With DD-PBE0, we obtain for interstitial H in amorphous In-Zn oxide (In:Zn = 1:2) (remark: a learned potential made the glass; not checked against measurements; in r2SCAN it would probably ionise first at some sites; a larger cell would probably lower r2SCAN's barrier at some sites) a standard deviation over sites of the lowest single-hop barrier (charge -1, H moves among the metals) of 0.36 eV. With optB88-vdW//rev-vdW-DF2, we obtain for the reaction TiCpCl* → TiCl* + (Cp)* on Si-terminated C54-TiSi2(111) precovered with 8.8 Si per nm² (1.36 nm² cell) (remark: the same calculation in rev-vdW-DF2 missed its lab check on clean surfaces' barriers; the saddle is mainly another motion than the bond's breaking) an activation barrier from the adsorbed reactant of 1.26 eV and a reverse activation barrier from the separately adsorbed products of 0.33 eV. With DFT-r2SCAN, we obtain for MoPt2-type VNi<sub>2</sub> (remark: not checked against measurements) a share of the Fermi surface area (open sheets) of 100 %. With DFT-HSE06, we obtain for polar Pca2₁ HfO<sub>2</sub> containing Nd on 18.8% of cation sites together with compensating O-site vacancies on 4.69% of O sites (stress-free, one quasi-random Hf26Nd6O61 cell, single domain, axis 1 the long one and 3 along the polarization as counted from fluorite) (remark: not checked against measurements; the polar phase is strongly distorted) an elastic constant C11 of 336 GPa, an elastic constant C22 of 364 GPa, an elastic constant C33 of 365 GPa, an elastic constant C23 of 129 GPa, an elastic constant C13 of 109 GPa and an elastic constant C12 of 124 GPa. Calculations on (0001)-oriented wurtzite AlN between shorted (111)-oriented iridium electrodes (8 cation planes thick, fcc Ir strained to fit the film, abrupt single-domain model) with r2SCAN+rVV10 (remark: not checked against measurements) yield an out-of-plane polarization in the film's middle as a share of the bulk's of 100 %. With LAK on r2SCAN geometries, we obtain for a Ga atom (bonded to 5 O; 3.84 Å from the defect) at an O vacancy holding one H (charge -1; as H on metal; the missing O was bonded to 1 In, 1 Ga and 2 Zn; nearest metals Zn at 1.4 Å, Ga at 1.6 Å, Zn at 2.3 Å, In at 2.4 Å and Ga at 3.4 Å) in amorphous indium gallium zinc oxide with an atomic ratio of In:Ga:Zn = 1:3:2 (remark: such values missed their lab check; a learned potential made the glass; it may ionize in a larger cell; metals trap two of the electrons, and in HSE06 such forms are almost never as stable as charge +1) a quadrupole coupling C_Q of ⁷¹Ga of 14.4 MHz. Calculations on the reaction Ge2H6(g) + H* → GeH3* + GeH4(g) (exchange with a surface group; the molecule's Ge atom gives one of its own H atoms to the leaving group, and takes the surface's) at a surface Si atom on H/Si(001)-(2×1) with ε∥ = +3.0% (2.51 nm² cell) with rev-vdW-DF2//r2SCAN+rVV10 (remark: not checked against measurements) yield an activation barrier (from the adsorbed state) of 1.48 eV, a transition-state energy (relative to the separated reactants) of 1.10 eV, a reverse barrier (from the adsorbed products) of 1.42 eV and an overall barrier (largest rise from any state to a later one, desorption included) of 1.48 eV. Calculations on an As dangling bond (backed by one Al, one Ga and one In) with added F near the interface of Al2O3 on As-terminated In0.5Ga0.5As(001) (0.8 Å into the In0.5Ga0.5As from interface 2, the lower As-terminated (001) face of In0.5Ga0.5As against Al2O3) with DFT-r2SCAN (remark: one site in one model; the defect moves or rebonds away from this site; the site was built around H, so may be tight; a lower structure may be missing; the passivant doesn't stay bonded at the defect; not checked against measurements) yield a binding energy (positive if bound) relative to interstitial F 8.6 Å into the In0.5Ga0.5As (Fermi level at the VBM of In0.5Ga0.5As) of 1.23 eV and a binding energy (positive if bound) relative to interstitial F 8.6 Å into the In0.5Ga0.5As (Fermi level at mid-gap of In0.5Ga0.5As) of 1.33 eV. Calculations on one H2 molecule in borosilicate glass with four B to 15 Si (modelled as Si30B8O72) (at one cell's bottleneck, in a ring of 8 Si, 2 B and 10 O atoms, centred 2.05 Å from the nearest atom of the undisturbed glass, closest contact H to O 2.27 Å) with r2SCAN on r2SCAN+rVV10 geometries (remark: not checked against measurements; the glass is a bond-switching model) yield a barrier to permeation (highest point of the easiest path through the glass, relative to the free gas) of 0.52 eV and a barrier to diffusion (highest point of the easiest path through the glass, relative to the lowest site) of 0.58 eV. With r2SCAN-D4//ωB97X-D3(BJ), we obtain for the gas-phase dissociative ionization e⁻ + GeHMeCl2 → GeHMeCl + Cl⁺ + 2 e⁻ (remark: not checked against measurements) a thermochemical threshold energy at 0 K of 17.16 eV. With transition-state theory on HSE06-D3(BJ)//r2SCAN+rVV10, we obtain for the reaction O-H* + HfCl4 → O-HfCl3* + HCl on Cu2O(100) with 5.6 bridging OH per nm² (a model of copper's native oxide) (1.43 nm² cell, gas at 10 Pa) (remark: r2SCAN+rVV10 missed its lab check on sticking probabilities; with estimated vibrations) a log10 of the net rate per site in s⁻¹, ignoring competing reactions (150 °C) of 2.1, a log10 of the net rate per site in s⁻¹, ignoring competing reactions (250 °C) of 3.9, a log10 of the net rate per site in s⁻¹, ignoring competing reactions (350 °C) of 4.1 and a log10 of the net rate per site in s⁻¹, ignoring competing reactions (450 °C) of 4.0. With ωB97X-D3(BJ), we obtain for gaseous GaMe(OH)2⁺ (doublet, cation of: dihydroxo(methyl)gallium) a Ga-C distance of 2.283 Å, a Ga-O distance (center to ligand) of 1.727 Å, a smallest C-Ga-O angle of 98 degrees, a largest C-Ga-O angle of 99 degrees and a O-Ga-O angle of 163 degrees. With LAK on r2SCAN geometries, we obtain for an In atom (bonded to 5 O; 3.90 Å from the defect) at an O vacancy (charge +2; the missing O was bonded to 1 In, 1 Ga and 2 Zn; nearest metals Zn at 2.2 Å, Zn at 2.4 Å, In at 2.4 Å, Ga at 3.0 Å and In at 3.6 Å) in InGaZnO<sub>4</sub> (amorphous) (remark: such values missed their lab check, which had only other elements; a learned potential made the glass; includes a lasting rearrangement of the glass) a quadrupole coupling C_Q of ¹¹⁵In of -153 MHz. With B2GP-PLYP-D3(BJ)//ωB97X-D3(BJ), we obtain for the gas-phase dissociative electron attachment e⁻ + AlMe(hfac) → AlMe + hfac⁻ (hfac: hexafluoroacetylacetonato) (remark: not checked against measurements) a thermochemical threshold energy at 0 K of 1.24 eV. Calculations on the initial uptake of (ethylcyclopentadienyl)(pyrrolyl)ruthenium with no inhibitor on clean C54 TiSi<sub>2</sub>(001) versus amorphous SiO<sub>2</sub> with 4.1 OH groups per nm² (precursor at 10 Pa) with transition-state theory on r2SCAN+rVV10 (no better than guessing on published processes) (remark: this method missed its lab check on sticking probabilities; first steps on ideal surfaces, not a film's selectivity; one patch of a glass that a learned potential made; the slab has a lower form; this approach missed its lab check on selectivity; uptake on SiO2 is rough; uptake on TiSi2(001) may be too high) yield a log10 of the uptake rate on TiSi2(001) over that on SiO2 (250 °C) of 5.8 and a log10 of the uptake rate on TiSi2(001) over that on SiO2 (350 °C) of 4.9. Calculations on an amorphous ternary oxide containing indium and zinc in a mole ratio of 1 to 3 (defect-free) with HSE06 ΔSCF on r2SCAN geometries (remark: such values missed their lab check; a learned potential made the glass) yield a change in the mean binding-energy difference O 1s less In 3d (relative to crystalline In2O3, mean over 4 quenched samples) of -0.02 eV, a change in the mean binding-energy difference O 1s less In 3d (relative to crystalline In2O3, lowest of 4 quenched samples) of -0.04 eV, a change in the mean binding-energy difference O 1s less In 3d (relative to crystalline In2O3, highest of 4 quenched samples) of 0.01 eV, a scatter (1σ) of the change in the mean binding-energy difference O 1s less In 3d (over 4 quenched samples) of 0.02 eV, a change in the mean binding-energy difference O 1s less Zn 2p (relative to crystalline ZnO, mean over 4 quenched samples) of -0.47 eV and a change in the mean binding-energy difference O 1s less Zn 2p (relative to crystalline ZnO, lowest of 4 quenched samples) of -0.55 eV. Calculations on the product complex of the gas-phase ligand exchange MoCl4 + AlI3 → MoCl3I + AlClI2 (triplet) with r2SCAN-D4//ωB97X-D3(BJ) (remark: not checked against measurements) yield an enthalpy at 298 K relative to the separated reactants of -86.9 kJ/mol. With transition-state theory on optB88-vdW//r2SCAN+rVV10, we obtain for (cyclopentadienyl)trimethoxohafnium adsorbed on a full inhibitor layer of bis(dimethylamino)dimethylsilane (bound by SiMe2(NMe2)2 → SiC6H17N2* + ½ H2; 1.9 per nm²) on bare Ru(0001) (1.57 nm² cell, gas at 10 Pa) (remark: not checked against measurements; with estimated vibrations) a log10 of the equilibrium fractional coverage by the intact molecule, ignoring reactions (250 °C) of -6.6. With r2SCAN on rescaled PBEsol geometries, we obtain for a free-standing 0.46 nm diameter [110] nanowire of Pt in Fm-3m (3 atoms per repeat) (remark: functionals differ widely on its moments; its moments gain little, and may vanish with more k-points; another spin state competes) a density of states at the Fermi level of 1.42 states/(eV atom). With PBEsol on r2SCAN+rVV10 geometries, we obtain for a vacancy of Li at the 180° domain wall on (11-20) in R3c LiTaO3 (the Y wall, charge -1, defect at (0.25, 0.25, 0.25) of the non-polar parent's rhombohedral cell, one defect per 81 Å² of wall) (remark: not checked against measurements) a barrier for the same area of wall without the defect of 0.105 eV. With a mean-field microkinetic model on r2SCAN+rVV10//rev-vdW-DF2 (worse than guessing on published processes), we obtain for AB-type thermal ALD of Mo on the Mo(110) surface (A = MoO<sub>2</sub>(acac)2, B = N<sub>2</sub>H<sub>4</sub>) (doses: 10 Pa for 2 s then 100 Pa for 10 s, with 5 s purges, acac: acetylacetonate) (remark: this model missed its lab check; the model has no sink for the precursor's carbon, so any that stays limits growth; saturation is unsure, as dense layers rebuild the surface; no growth of Mo, with solid C favoured; that may be false, as this functional puts deposition too far uphill) a net Mo growth per cycle (200 °C) of 0.00 atoms/nm² and a net Mo growth per cycle (300 °C) of 0.00 atoms/nm². Calculations on the etch step (*N)2(*NH)SiCl + HF(g) + H2O(g) → (*N)2(*NH)SiF + HCl(g) + H2O(g) (HF replacing Cl, with H2O as the proton's relay) on β-phase Si<sub>3</sub>N<sub>4</sub> (0001) surface functionalized with NH<sub>2</sub> at 6.0 groups/nm² and NH at 6.0 groups/nm² (1.50 nm² cell) with r2SCAN+rVV10 yield a change in the cell's outward dipole (after the step, with any gaseous product gone, from the surface before the step) of 0.00 e Å. Calculations on polar orthorhombic (Pca21) Hf0.5Zr0.5O2 with Al on 6.25% of the cation sites and compensating vacancies on 1.56% of the O sites ((111) film at +1% biaxial strain, one quasi-random Hf15Zr15Al2O63 cell) with r2SCAN+rVV10 yield a mean Born effective charge of Al of 3.35 e, a mean Born effective charge of Hf of 5.20 e, a mean Born effective charge of Zr of 5.28 e and a mean Born effective charge of O of -2.60 e. With r2SCAN + Boltzmann transport, we obtain for CaCu5-type SrCu5 in P6/mmm (remark: this method missed its lab check) a phonon-limited resistivity at 373 K (along a) of 17.3 μΩ cm, a phonon-limited resistivity at 373 K (along c) of 8.74 μΩ cm and a phonon-limited resistivity at 373 K (averaged over directions) of 13.0 μΩ cm.